DFT results

formula & symmetry & system & method & result \\
\hline
diamond-cubic Ge & Fd$\bar{3}$m, #227 & point defect Re$_\text{Ge}$, lowest-energy structure taken separately for each charge & HSE06 & isotropic principal value of the elastic dipole (positive if it expands the crystal) (charge -1, Fermi level at the valence band top) -0.2 eV \\
zinc-blende InP & - & point defect In$_\text{i}$, lowest-energy structure taken separately for each charge & DD-r2SCAN & isotropic principal value of the elastic dipole (positive if it expands the crystal) (charge +1, Fermi level at the valence band top) 14.0 eV \\